Calculations on a nearest-neighbor Be_{Ga}–Va_{N} pair in hexagonal gallium nitride (charge +1, spin 1/2, about C3v symmetry, nucleus: Be with 3 N at 1.71 Å, part of the defect, 3.71 Å from the atom with the most spin) with HSE06 (remark: this charge is never the stable one) yield a principal ⁹Be hyperfine coupling smallest in magnitude of -0.32 MHz, a ⁹Be hyperfine eigenvalue with the intermediate magnitude of 0.60 MHz and a ⁹Be hyperfine eigenvalue with the largest magnitude of 0.60 MHz. With RPBE//rev-vdW-DF2, we obtain for the elementary step *SiH2Br → *SiHBr + *H over Sc/Si-terminated ScSi(010) (lattice parameters ordered c < a < b) (remark: a bond is so stretched that an adsorbate may be little more than its pieces; the saddle has no imaginary mode on a rigid slab) an activation energy (Ea) relative to the adsorbed reactant state of 0.61 eV. With RPBE ΔSCF on r2SCAN+rVV10 geometries, we obtain for a C atom (bonded to H and 2 C, and to 3 Ru of the surface) of intact adsorbed HfCp2Me2 on Ru(0001) (clean surface) (surface concentration Γ = 0.99 nm⁻²) (remark: its lab check passed, but had no case like this; partly dissociated, with a bond stretched by over 18%) a C 1s binding energy (referenced to the Fermi level, calibrated to one measured line) of 284.89 eV. Calculations on C on Si's site with added H (charge 0; spin moment 1 μB; 3.7 Å into the Si from the interface; nearest its centre are C at 0.6 Å, H at 0.6 Å and Si at 2.1 Å) in a stack of (001)Si/SiO2 structure with PBEsol on HSE06 geometries (remark: atoms' shifts narrowly missed their lab check; one small model of the interface) yield a defect-induced initial-state Si 2p core-level shift for one atom 2.1 Å from the defect center of 0.32 eV, a defect-induced Si 2p core-level binding energy shift (initial-state approximation, single atom at 2.2 Å from the defect centre, lower-valued of 2 groups there) of 0.32 eV, a defect-induced initial-state Si 2p binding-energy shift for one atom 2.2 Å from the defect center (higher-valued of 2 site types at that distance) of 0.42 eV, a defect-induced initial-state Si 2p core-level shift for one atom 2.9 Å from the defect center of -0.02 eV, a defect-induced initial-state Si 2p core-level shift for one atom 3.6 Å from the defect center of 0.03 eV and a defect-induced initial-state Si 2p binding-energy shift averaged over 2 atoms 3.7 Å from the defect center (lower-valued of 2 site types at that distance) of 0.03 eV. Calculations on a Si dangling bond (backed by two Si and one Ge) with added F (charge 0; 0.2 Å into the amorphous SiO2 from the Si0.5Ge0.5/SiO2 interface at the channel's upper face; nearest its centre are F at 0.8 Å, Si at 0.8 Å and Si at 2.8 Å) in a stack of HfO2/SiO2 on strained Si0.5Ge0.5(001) with the in-plane lattice constant of Si with PBEsol on HSE06 geometries (remark: atoms' shifts narrowly missed their lab check; one small model of the interface; the alloy is an ordered stand-in) yield a defect-induced initial-state O 1s core-level shift for one atom 4.1 Å from the defect center of 0.00 eV, a defect-induced initial-state Ge 2p core-level shift for one atom 4.2 Å from the defect center of 0.04 eV, a mean defect-induced chemical shift of the oxygen 1s binding energy (initial state, 2 atoms at 4.2 Å from the defect centre) of -0.05 eV, a defect-induced initial-state Si 2p core-level shift for one atom 4.3 Å from the defect center of 0.03 eV, a defect-induced initial-state O 1s core-level shift for one atom 4.3 Å from the defect center of -0.02 eV and a defect-induced initial-state Ge 2p core-level shift for one atom 4.3 Å from the defect center of 0.02 eV. With harmonic transition-state theory on optB88-vdW//rev-vdW-DF2, we obtain for N2O* → NO* + N* on acac-precovered Mo(110) (2.3 acac/nm²) (1.75 nm² cell, acac: acetylacetonate) (remark: the same calculation in rev-vdW-DF2 missed its lab check on clean surfaces' barriers; the layer rearranges into a higher form than its reference, and a lower one may exist; an adsorbed state may be short-lived; it may split as it lands; the layer has a lower arrangement that the search missed; the barrier may be too high, as the path starts above the reactants' lowest state) a base-10 logarithm of the forward reaction rate constant in s⁻¹ at 200 °C of 3.6, a base-10 logarithm of the forward reaction rate constant in s⁻¹ at 300 °C of 5.2 and a base-10 logarithm of the forward reaction rate constant in s⁻¹ at 400 °C of 6.4. With LAK on r2SCAN geometries, we obtain for InAlP2, P-4m2 phase, with 3.12% of P replaced by Se (6.8 × 10^20 cm^-3) (ordered alloy phase, periodic dopants in the neutral charge state, undoped r2SCAN lattice vectors, spin-orbit effects omitted) (remark: not checked against measurements) a zone-folding-corrected Fermi velocity ratio vF(doped)/vF(undoped band) of 1, a spectral weight of the unfolded band at the Fermi surface of 88 %, a Se-projected weight of the band at EF of 3.2 % and a contribution of the replaced host atom to the band at the Fermi surface before doping of 1.2 %. Calculations on the reaction cyclo[C(CHCH2)CHCHCHCH]* → cyclo[C(CCH2)CHCHCHCH]* + H* on Ru/Si-terminated CsCl-type RuSi(110) precovered with 14.4 Si per nm² (0.97 nm² surface supercell) with RPBE//rev-vdW-DF2 (remark: the surface itself rearranges; the barrier may be too high, as the path starts above the reactants' lowest state; the layer rearranges into a higher form than its reference, and a lower one may exist) yield a reverse activation barrier from the separately adsorbed products of 1.33 eV. With rev-vdW-DF2//r2SCAN+rVV10, we obtain for initially clean Nb(110) after adsorption of 1.1 S atoms per nm² (surface unit cell of 0.92 nm²) (remark: r2SCAN+rVV10 missed its lab check on level shifts) a WF of 4.84 eV and a work-function difference, modified minus unmodified surface of 0.12 eV. Calculations on the reaction Si-Si + H2 → Si-H + H-Si of one molecule with one Si-Si bond in amorphous SiOₓ with x = 1.75 (modelled as Si40O70) (at one 2.37 Å bond picked for a low transition state and for a low product, with the attacked Si bonded to 3 O and 1 Si, and the leaving Si to 3 O and 1 Si at angles of 107°, 110° and 112° to the bond, at the transition state) with r2SCAN+rVV10 (remark: the glass is a bond-switching model; other bonds change too) yield a Bader effective charge of the Si being attacked of 3.14 e, a q_Bader(leaving Si) of 2.63 e, a Bader charge of the molecule-derived attacking H of -0.39 e and a Bader charge on the transferred H atom of -0.50 e. With r2SCAN+rVV10 on rev-vdW-DF2 geometries, we obtain for an ordered monolayer of the carboxylic acid C7H5F9O2 (R-COOH → RCOO* + H*, R = 1H,1H,2H,2H-perfluorohexyl, H* on a surface anion) on bare monoclinic HfO2(-111) (2.29 molecules per nm², 1 per cell) (remark: not checked against measurements) an average reaction energy per adsorbate (uncoated surface and gas as reference, negative = favourable) of -3.35 eV. Calculations on an O vacancy with added H and OH near the interface of Si4O5N2 on Si(001) (a-Si4O5N2 side of interface 1, d = 0.3 Å) with r2SCAN (remark: one site in one model; a lower structure may be missing; its depth differs with its charge; not checked against measurements) yield a binding energy (positive if bound) relative to a free H atom and a free OH radical (charge 0 before and after) of 6.92 eV, a binding energy (positive if bound) relative to a free H atom and a free OH radical (Fermi level at the VBM of Si) of 6.92 eV, a binding energy (positive if bound) relative to a free H atom and a free OH radical (Fermi level at mid-gap of Si) of 6.92 eV and a binding energy (positive if bound) relative to a free H atom and a free OH radical (Fermi level at the CBM of Si) of 6.92 eV. With r2SCAN ΔSCF, we obtain for a Ga atom (with a share of the trapped electrons; neighbours O at 1.88, 1.92 and 1.95 Å; nearest metal Ga at 2.49 Å; 4.66 Å from the defect) at interstitial H (charge -1; as a hydroxyl; nearest metals Ga at 2.4 Å, Ga at 2.5 Å, Ga at 2.6 Å, Ga at 2.6 Å and Ga at 2.9 Å) in amorphous Ga-Zn mixed oxide with a molar Ga-to-Zn ratio of 5:1 (remark: not checked against measurements; a learned potential made the glass; metals trap two of the electrons; includes a lasting rearrangement of the glass; without the cell's charged background, about 0.2 eV higher per unit of positive charge) a Ga 2p core-level shift (CLS) from the mean Ga binding energy in the pristine film of -0.16 eV. With PBEsol ΔSCF on r2SCAN+rVV10 geometries, we obtain for a surface Al atom (bonded to 3 O, and to Cl of the adsorbate; 0.3 Å above the adsorbate-free surface's top heavy atom; one of 3 alike) beside intact adsorbed NbCl5 on pristine (0001) facet of α-phase Al2O3 (surface concentration Γ = 0.73 nm⁻²) (remark: its lab check passed, but had no case like this; at best metastable, as a reacted form is lower) an Al 2p3/2 binding energy shift relative to the substrate peak of 0.24 eV. With HSE06, we obtain for a near-interface oxygen vacancy in the a-Al2O3/ZnO(11-20) stack (3-coordinated site (all Al) in amorphous Al2O3, 5.3 Å away from interface 2) (remark: one site in one model; one charge is only metastable; a nearby site is lower; a lower state of another sort isn't counted; not converged with the cell's size; a lower structure may be missing; this method missed its lab check) an ε(+2/+1) − E_VBM, ZnO of 4.48 eV, an EC − Et (+2/+1, ZnO) of -1.95 eV, an ε(+2/+1) − E_VBM, a-Al2O3 of 4.73 eV, an E_CBM(a-Al2O3) − ε(+2/+1) of 0.70 eV, an ε(+2/0) − E_VBM, ZnO of 3.49 eV and an EC − Et (+2/0, ZnO) of -0.96 eV. With r2SCAN, we obtain for an O atom (bonded to 3 In at 2.00 to 2.07 Å) in amorphous In-Ga-Zn oxide (In:Ga:Zn = 3:1:1) (defect-free, quenched sample 7) (remark: such values missed their lab check; a learned potential made the glass) a ¹⁷O quadrupole coupling constant (C_Q) of 5.25 MHz and an EFG asymmetry parameter η of 0.47. Calculations on a C atom (in C2H6Ga; bonded to 3 H and Ga; one of 2 alike) of reacted GaMe3 (split into C2H6Ga (on O) and CH3O (with O from the slab, with no bond to the surface)) on bare Cu2O(111) (coverage 0.81 per nm²) with HSE06 ΔSCF on r2SCAN+rVV10 geometries (remark: its lab check passed, but had no case like this; another termination may be more stable; the surface is metastable, as it has a lower form; includes a rearrangement of the slab; other products may be lower) yield a binding energy Eb of the carbon 1s level with respect to the vacuum level of the surface without adsorbates (calibrated to one measured line) of 288.74 eV. With PBEsol on rescaled r2SCAN geometries, we obtain for a freestanding (110) thin film (t = 0.66 nm) of Os2Al3 [#139] (thickness of 3 atomic planes) (remark: not checked against measurements) a per-atom excess energy E_exc vs. bulk (0 K) of 0.613 eV/atom and a surface excess energy based on nominal area at 0 K of 2.37 J m-2. With HISS + transition-state theory with r2SCAN prefactors, we obtain for interstitial H in amorphous In-Mg oxide (In:Mg = 5:1) (145-atom sample no. 3) (remark: a learned potential made the glass; the activation energy is too high, to judge by measurements on In-Ga-Zn oxides) an Arrhenius Ea of defect diffusivity D, charge +1, 100–400 °C of 1.45 eV and a common logarithm of the pre-exponential diffusion constant D₀ in cm² s⁻¹, charge state +1, 100 to 400 °C of -1.1. With ωB97M-V/C-PCM//B3LYP-D4 with no outer waters and a literature proton hydration energy, we obtain for the acid dissociation [Au(C2HO4)(H2O)3]²⁺ ⇌ [Au(C2O4)(H2O)2]⁺ + H2O + H⁺ in water (ligand, in any protonation state: oxalate) (remark: the same calculation in ωB97M-V/SMD missed its lab check) an acid dissociation constant (pKa) at 25 °C of -27.9. With transition-state theory on ωB97M-V//r2SCAN+rVV10, we obtain for the ligand transfer F* + SiCl4 → Cl* + SiFCl3, which hands Cl to a top In atom (originally bonded to 6 F; already with 1 Cl in place of as many F) on InF3(01-12) (1.17 nm² cell) (remark: r2SCAN+rVV10 missed its lab check on barriers; a lower path may exist) a log10 of the pseudo-first-order rate constant in s⁻¹ per free site, from the gas at 1 Torr and 150 °C of -2.0, a log10 of the pseudo-first-order rate constant in s⁻¹ per free site, from the gas at 1 Torr and 250 °C of -1.4, a log10 of the pseudo-first-order rate constant in s⁻¹ per free site, from the gas at 1 Torr and 350 °C of -0.9, a common logarithm of the elementary-step rate constant in s⁻¹ at 150 °C, referenced to the adsorbed state of 3.9, a common logarithm of the elementary-step rate constant in s⁻¹ at 250 °C, referenced to the adsorbed state of 5.5 and a common logarithm of the elementary-step rate constant in s⁻¹ at 350 °C, referenced to the adsorbed state of 6.5. Calculations on an O atom (bonded to 1 In and 2 Ga; 3.98 Å from the defect) at an O vacancy (charge 0; the missing O was bonded to 2 In and 2 Ga; nearest metals Ga at 1.6 Å, In at 2.0 Å, In at 2.2 Å, Ga at 2.2 Å and Zn at 3.5 Å) in amorphous oxide with a metal composition of In:Ga:Zn = 2:3:1 with HSE06 on r2SCAN geometries (remark: such values missed their lab check; a learned potential made the glass) yield a ¹⁷O quadrupole coupling constant (C_Q) of 4.89 MHz. Calculations on an ordered monolayer of the phosphonic acid C11H25O3P (R-PO(OH)2 → RPO3H* + ½ H2, R = undecyl) on bare (110) surface of RuAl (areal density 3.99 nm⁻², 1-molecule supercell) with BEEF-vdW on rev-vdW-DF2 geometries (remark: not checked against measurements; r2SCAN+rVV10's magnetism here may be an artefact) yield an average reaction energy per adsorbate (uncoated surface and gas as reference, negative = favourable) of -2.01 eV and a work function Φ of the uncoated substrate of 4.90 eV. Calculations on an O atom (bonded to 2 Ga and 1 Zn; 2.75 Å from the defect) at an O vacancy holding two H (charge 0; as two H on metals; the missing O was bonded to 2 Ga and 1 Zn; nearest metals Ga at 1.8 Å, Zn at 2.0 Å, Zn at 3.0 Å, Zn at 3.1 Å and Ga at 3.2 Å) in amorphous Ga-Zn mixed oxide with a molar Ga-to-Zn ratio of 1:1 with r2SCAN (remark: not checked against measurements; a learned potential made the glass; includes a lasting rearrangement of the glass; with the core hole its sign may differ) yield an initial-state O 1s core-level shift (CLS) from the mean O binding energy in the defect-free film of -0.21 eV and a change in the atom's initial-state O 1s binding energy on introducing the defect of -0.08 eV.